{"formula": "BaSr2SnO", "sg": "P4/mmm", "xc": "r2SCAN+rVV10", "bulk modulus B [GPa]": 47}
{"formula": "V3WZr2", "sg": "#166", "xc": "r2SCAN", "bulk modulus B [GPa]": 138}
{"formula": "GeHf3Si2Ti3", "sg": "#189", "xc": "r2SCAN", "bulk modulus B [GPa]": 149}
{"formula": "Nb2NiS4", "sg": "Pnnm", "xc": "r2SCAN", "bulk modulus B [GPa]": 105}
{"formula": "Hf7O15Sr", "sg": "#2", "xc": "r2SCAN", "bulk modulus B [GPa]": 166}
{"formula": "Co2Ge3Ho3", "sg": "#63", "xc": "r2SCAN", "bulk modulus B [GPa]": 103}
{"formula": "BiMgPt6", "sg": "#123", "xc": "r2SCAN", "bulk modulus B [GPa]": 196}
{"formula": "C18H12O14Y2", "sg": "#2", "xc": "r2SCAN+rVV10", "bulk modulus B [GPa]": 34}
{"formula": "CuGdOSe", "sg": "#129", "xc": "r2SCAN", "bulk modulus B [GPa]": 89}
{"formula": "TlEuMo2O8", "sg": "P4/nnc", "xc": "r2SCAN", "bulk modulus B [GPa]": 52}
{"formula": "Pd2TaTi3", "sg": "#123", "xc": "r2SCAN", "bulk modulus B [GPa]": 160}
{"formula": "Mg4NbRh5", "sg": "#123", "xc": "r2SCAN", "bulk modulus B [GPa]": 133}
{"formula": "C7H9CuNO7P2", "sg": "#2", "xc": "r2SCAN+rVV10", "bulk modulus B [GPa]": 32}
{"formula": "Al3CaLaO7", "sg": "#35", "xc": "r2SCAN", "bulk modulus B [GPa]": 120}
{"formula": "Ba3Mn2O9Ti", "sg": "#194", "xc": "r2SCAN+U", "bulk modulus B [GPa]": 150}
{"formula": "LiO6OsSm2", "sg": "#14", "xc": "r2SCAN", "bulk modulus B [GPa]": 132}